binary-encounter-Bethe (BEB) theory on G0W0 levels//ωB97X-D3(BJ) run on gaseous NbO(OMe)2, name: dimethoxooxoniobium (remark: not checked against measurements) finished: total electron impact ionisation cross-section at 8 eV = 0.0564 Å², total electron impact ionisation cross-section at 10 eV = 0.301 Å², total electron impact ionisation cross-section at 12 eV = 0.817 Å², total electron impact ionisation cross-section at 15 eV = 2.49 Å², total electron impact ionisation cross-section at 20 eV = 5.80 Å², total electron impact ionisation cross-section at 30 eV = 10.6 Å²
HISS run on an N vacancy with added O near the interface of SiO2 on GaN(1-100), 0.5 Å into the GaN from interface 1 (remark: one site in one model; shallow levels aren't counted) finished: thermodynamically stable charge state for EF at the GaN valence band maximum = 1 e, lowest-energy charge state with the Fermi level at the GaN CBM = -1 e
LAK on r2SCAN geometries run on non-crystalline In–Ga–Zn oxide with [In]:[Ga]:[Zn] = 1:4:1, O atom (bonded to 2 Ga and 1 Zn at 1.82 to 2.02 Å), defect-free, melt-quenched sample 6 (remark: such values missed their lab check; a learned potential made the glass) finished: ¹⁷O C_Q = 4.55 MHz
harmonic transition-state theory on rev-vdW-DF2 run on the reaction AlH3* → AlH2* + H* on Pt(111) (remark: this method missed its lab check on barriers) finished: log10(k1/s⁻¹), forward step, T = 200 °C = 13.0, log10(k1/s⁻¹), forward step, T = 300 °C = 13.1, log10(k1/s⁻¹), forward step, T = 400 °C = 13.1, log10 γ at 300 °C, γ = reaction probability per gas-surface collision = 0.0
r2SCAN on HSE06 geometries run on monoclinic HfO2, technetium incorporated on the hafnium sublattice, charge 0, spin 3/2, about C1 symmetry, nucleus: Hf with 7 O at 2.04 to 2.22 Å, 3.17 Å from the atom with the most spin finished: net spin within the atom's Voronoi cell = 0.004 electrons
PBEsol ΔSCF on HSE06 geometries run on a-Al2O3/β-Ga2O3(-201), Ga atom (bonded to 1 H at 1.75 Å and 3 O at 1.79 to 1.83 Å; bonded to the added H; 0.5 Å into the β-Ga2O3 from the interface) at an O vacancy with added 2 H (charge +2; 2.4 Å into the β-Ga2O3 from the interface) in a stack (remark: atoms' shifts narrowly missed their lab check; one small model of the interface; the glass has partly ordered) finished: ΔBE of the Ga 2p level relative to the mean β-Ga2O3 line without the defect = 0.76 eV, initial-state part of the Ga 2p shift (relative to the mean line inside the β-Ga2O3 without the defect) = 1.14 eV, final-state (screening) part of the Ga 2p shift (relative to the mean line inside the β-Ga2O3 without the defect) = -0.38 eV
DD-PBE0 on HSE06 geometries run on Si, substitutional zinc next to a lithium interstitial, charge state 0, total spin 1/2, approximate point group C1 (remark: probably depends on the cell's size) finished: spin population summed over all Li atoms = 0.01 electrons, spin population summed over all Si atoms = 0.92 electrons, spin population summed over all Zn atoms = 0.07 electrons
r²SCAN run on non-crystalline In–Ga–Zn oxide with [In]:[Ga]:[Zn] = 1:3:6, Zn atom (bonded to 3 O; to 4 O without the defect; 2.74 Å from the defect) at an O vacancy holding two H (charge +2; as one H on metal and a hydroxyl; the missing O was bonded to 4 Zn; nearest metals Zn at 1.8 Å, Zn at 2.1 Å, Zn at 2.7 Å, Zn at 2.9 Å and Ga at 3.5 Å) (remark: not checked against measurements; a learned potential made the glass; without the cell's charged background, about 0.2 eV higher per unit of positive charge; with the core hole its sign may differ) finished: initial-state chemical shift of the Zn 1s binding energy from its mean in the defect-free film = 0.71 eV, Zn 1s BE shift (initial state only, same atom, defective minus pristine) = 0.66 eV